Calculated properties

| Compound | Case | Method | Remark | log k (base 10, k in s⁻¹) for the surface reaction from the adsorbed state at 250 °C |
|---|---|---|---|---|
| methylated a-SiO₂ (SiOCH model) with 2.8 Si-CH₃ and 1.4 OH per nm² | reaction CoCp(CO)2 → Co(C5H5)(CO)* + CO (CoCp(CO)2 = dicarbonyl(cyclopentadienyl)cobalt), 1.45 nm² cell, gas at 10 Pa | transition-state theory on ωB97M-V//r²SCAN+rVV10 | r2SCAN+rVV10 missed its lab check on sticking probabilities; one patch of a glass that a learned potential made; the slab may have a lower form; with estimated vibrations | -4.3 |
| amorphous Si₃N₄ surface with 4.3 NH₂ nm⁻² and 4.3 NH nm⁻² | reaction N-H* + Mo(MeCp)(CO)2(NO) → N-Mo(CO)2(NO)* + MeCpH (Mo(MeCp)(CO)2(NO) = dicarbonyl(methylcyclopentadienyl)(nitrosyl)molybdenum), 1.16 nm² cell, gas at 10 Pa | transition-state theory on HSE06-D3(BJ)//r²SCAN+rVV10 | r2SCAN+rVV10 missed its lab check on sticking probabilities; its edge-sharing tetrahedra may be unusually reactive; one patch of a glass that a learned potential made; the slab has a lower form; with estimated vibrations | -1.1 |
| amorphous HfO₂ with 6.7×10¹⁴ OH/cm² | reaction [C6H5N]H* + Hf(NMe2)4 → [C6H5N]Hf(NMe2)3* + HNMe2 (Hf(NMe2)4 = tetrakis(dimethylamido)hafnium) at a full inhibitor layer of aniline (bound by aniline + OH* → C6H6N* + H2O; 4.2 per nm²), less one molecule per cell,, 1.19 nm² cell, gas at 10 Pa | transition-state theory on HSE06-D3(BJ)//r²SCAN+rVV10 | not checked against measurements; one patch of a glass that a learned potential made; with estimated vibrations | -3.8 |
| Ru(0001) (clean surface) | reaction Hf(NEtMe)4 → Hf(NEtMe)3* + NEtMe* (Hf(NEtMe)4 = tetrakis(ethylmethylamido)hafnium) at a full inhibitor layer of 3-hexyne (bound by hexyne → C6H9* + ½ H2; 3.2 per nm²), less one molecule per cell,, 1.57 nm² cell, gas at 10 Pa | transition-state theory on rev-vdW-DF2//r²SCAN+rVV10 | not checked against measurements; a structure isn't fully relaxed; from a constrained structure, not a true saddle; with estimated vibrations | -13.2 |